Computed values

Formula & Space group & System & Functional & Remark & Result & expt. \\
\hline
intermetallic VW$_{4}$Sn & #38 & - & PBEsol & - & ΔH$_{f}$ 0.25 eV/atom & - \\
ordered PbSe$_{0.25}$Te$_{0.75}$ & #12 & neutral Te monovacancy (V$_{Te}$) (site 1 of 3), 48 atoms/cell & PBEsol & doubtful & calculated largest energy gap near the Fermi level 0.270 eV & - \\
ruthenium oxide (RuO$_{2}$) & #136 & - & PBEsol & - & B$_{0}$ 285 GPa & bulk modulus = 270 GPa (rutile, isothermal) \\
IrPtSn4 & P4/mmm & (101) surface, 7.4 Å film & r2SCAN & - & WF 4.25 eV & - \\